Calculated properties

BaRu2AsP [I4mm] by PET-OMAD-S (machine-learned potential) => shear modulus (Hill average) 46.38 GPa, Young's modulus (Hill average) 117.5 GPa, elastic constant C11 182.8 GPa, elastic constant C12 69.07 GPa, elastic constant C13 55.60 GPa, elastic constant C33 87.69 GPa
K2Zr2O5 [C2/m] by MACE-MPA-0 (machine-learned potential) => shear modulus (Hill average) 21.49 GPa, Young's modulus (Hill average) 55.89 GPa, Poisson's ratio (Hill average) 0.300, longitudinal speed of sound in a polycrystal 4.806 km/s, transverse speed of sound in a polycrystal 2.567 km/s, elastic Debye temperature 318.4 K
Ba2HfTaO6 [P4/mmm] by MACE-MPA-0 (machine-learned potential) => shear modulus (Hill average) 78.14 GPa, Young's modulus (Hill average) 200.3 GPa, elastic constant C11 254.5 GPa, elastic constant C12 112.4 GPa, elastic constant C13 89.96 GPa, elastic constant C33 282.2 GPa
Fe3Au5 [Cmmm] by PET-OMat-S (machine-learned potential) => shear modulus (Hill average) 29.20 GPa, Young's modulus (Hill average) 81.45 GPa, Poisson's ratio (Hill average) 0.395, longitudinal speed of sound in a polycrystal 3.355 km/s, transverse speed of sound in a polycrystal 1.398 km/s, elastic Debye temperature 186.8 K
niobium diarsenide [C2/m], initialized in the C2 phase by DFT-r2SCAN => shear modulus (Hill average) 97.14 GPa, Young's modulus (Hill average) 235.1 GPa, energy relative to the C2/m structure 0.00 meV/atom, Poisson's ratio (Hill average) 0.210, longitudinal speed of sound in a polycrystal 5.985 km/s, transverse speed of sound in a polycrystal 3.626 km/s
ordered Mg0.25Zn0.5Hg0.25Se [Aem2] by PET-OMAD-S (machine-learned potential) => shear modulus (Hill average) 19.49 GPa, Young's modulus (Hill average) 52.22 GPa, highest zone-centre vibration of the computed cell 291.8 cm⁻¹, energy relative to the I-4 order 0.654 meV/atom, Poisson's ratio (Hill average) 0.340, longitudinal speed of sound in a polycrystal 3.775 km/s
K2TiFCl4 [P4/mmm] by SevenNet-0 (machine-learned potential) => shear modulus (Hill average) 9.12 GPa, Young's modulus (Hill average) 23.34 GPa, elastic constant C11 27.38 GPa, elastic constant C12 4.49 GPa, elastic constant C13 9.78 GPa, elastic constant C33 75.70 GPa
CaCdPH [P63mc] by SevenNet-l3i5 (machine-learned potential) => shear modulus (Hill average) 26.81 GPa, Young's modulus (Hill average) 68.77 GPa, elastic constant C11 92.35 GPa, elastic constant C12 33.83 GPa, elastic constant C13 37.56 GPa, elastic constant C33 73.85 GPa
La3Pt2AuIn3 [P-62m] by SevenNet-l3i5 (machine-learned potential) => shear modulus (Hill average) 18.44 GPa, Young's modulus (Hill average) 51.44 GPa, elastic constant C11 108.9 GPa, elastic constant C12 70.76 GPa, elastic constant C13 71.20 GPa, elastic constant C33 90.92 GPa
CaLiSeF [P4/nmm] by DFT-PBEsol => shear modulus (Hill average) 33.64 GPa, Young's modulus (Hill average) 83.86 GPa, elastic constant C11 115.9 GPa, elastic constant C12 21.65 GPa, elastic constant C13 34.15 GPa
Fe2Al3 [P-3m1] by DFT-r2SCAN (remark: not the ground state; doubtful) => shear modulus (Hill average) 65.65 GPa, Young's modulus (Hill average) 165.0 GPa, elastic constant C11 204.5 GPa, elastic constant C12 95.85 GPa, elastic constant C13 33.60 GPa, elastic constant C33 282.6 GPa
ordered Fe2CoSi0.25Ge0.75 [P-43m] by SevenNet-l3i5 (machine-learned potential) => shear modulus (Hill average) 36.63 GPa, Young's modulus (Hill average) 102.6 GPa, elastic constant C11 183.0 GPa, elastic constant C12 166.5 GPa, elastic constant C44 86.52 GPa, Poisson's ratio (Hill average) 0.401
Ti3Pd2NiGa2Al [Amm2] by SevenNet-0 (machine-learned potential) (remark: doubtful: it relaxed to a cell whose proportions differ from the given one's by over 8%) => shear modulus (Hill average) 27.45 GPa, Young's modulus (Hill average) 77.19 GPa, Poisson's ratio (Hill average) 0.406, longitudinal speed of sound in a polycrystal 4.920 km/s, transverse speed of sound in a polycrystal 1.957 km/s, elastic Debye temperature 267.8 K
ReNiSn [F-43m], on the lattice of MnNiSn by PET-OMat-S (machine-learned potential) => shear modulus (Hill average) 43.18 GPa, Young's modulus (Hill average) 118.7 GPa, elastic constant C11 218.8 GPa, elastic constant C12 125.9 GPa, elastic constant C44 41.15 GPa, Poisson's ratio (Hill average) 0.374
Ag12Bi3Sn [P4/mmm] by PET-OMat-S (machine-learned potential) => shear modulus (Hill average) 19.26 GPa, Young's modulus (Hill average) 52.83 GPa, elastic constant C11 90.12 GPa, elastic constant C12 57.59 GPa, elastic constant C13 57.60 GPa, elastic constant C33 90.77 GPa
In2MnZnF6 [Fm-3m] by DFT-r2SCAN => shear modulus (Hill average) 22.83 GPa, Young's modulus (Hill average) 62.55 GPa, elastic constant C11 121.8 GPa, elastic constant C12 59.45 GPa, elastic constant C44 18.49 GPa, largest spin moment on one atom 4.430 μB
ReNi4 [I4/m] by SevenNet-0 (machine-learned potential) => shear modulus (Hill average) 58.26 GPa, Young's modulus (Hill average) 162.0 GPa, elastic constant C11 304.7 GPa, elastic constant C12 209.0 GPa, elastic constant C13 224.3 GPa, elastic constant C33 291.1 GPa
YRu2Zn3 [P6/mmm] by PET-OMat-S (machine-learned potential) => shear modulus (Hill average) 40.58 GPa, Young's modulus (Hill average) 109.4 GPa, elastic constant C11 149.8 GPa, elastic constant C12 102.5 GPa, elastic constant C13 90.06 GPa, elastic constant C33 231.7 GPa
Co3Al2 [P4/mmm] by MACE-MPA-0 (machine-learned potential) => shear modulus (Hill average) 102.5 GPa, Young's modulus (Hill average) 260.5 GPa, elastic constant C11 276.9 GPa, elastic constant C12 147.1 GPa, elastic constant C13 147.9 GPa, elastic constant C33 266.6 GPa
SnPb2S3 [P-3m1] by DFT (LDA) => shear modulus (Hill average) 37.57 GPa, Young's modulus (Hill average) 94.39 GPa, elastic constant C11 112.2 GPa, elastic constant C12 32.18 GPa, elastic constant C13 49.21 GPa, elastic constant C33 95.02 GPa
Ba2YBiO2Te3 [Cm] by MACE-MPA-0 (machine-learned potential) => shear modulus (Hill average) 18.99 GPa, Young's modulus (Hill average) 47.47 GPa, Poisson's ratio (Hill average) 0.250, longitudinal speed of sound in a polycrystal 3.077 km/s, transverse speed of sound in a polycrystal 1.777 km/s, elastic Debye temperature 188.4 K
KScS2 [C2] by PET-MAD-S 1.6 (machine-learned potential) => shear modulus (Hill average) 6.01 GPa, Young's modulus (Hill average) 15.26 GPa, Poisson's ratio (Hill average) 0.271, longitudinal speed of sound in a polycrystal 3.306 km/s, transverse speed of sound in a polycrystal 1.853 km/s, elastic Debye temperature 187.4 K
Cu4GeTe5 [R-3m] by DFT-PBEsol => shear modulus (Hill average) 30.46 GPa, Young's modulus (Hill average) 81.11 GPa, elastic constant C11 118.4 GPa, elastic constant C12 56.22 GPa, elastic constant C13 66.04 GPa, elastic constant C33 108.8 GPa
AuNa2AsS4 [Pmn21] by PET-OMat-S (machine-learned potential) => shear modulus (Hill average) 9.84 GPa, Young's modulus (Hill average) 25.79 GPa, Poisson's ratio (Hill average) 0.311, longitudinal speed of sound in a polycrystal 3.085 km/s, transverse speed of sound in a polycrystal 1.616 km/s, elastic Debye temperature 185.1 K